First-principles data

According to PBEsol, orthorhombic Pd7AuNi4Zn4 in No. 38 (middle pair) has a shortest Au–Au distance of 4.216 angstrom. According to r2SCAN, orthorhombic Ca4Mg2Pd5AuAs8 in No. 38 (close pair) has a shortest Au–Au distance of 4.268 angstrom.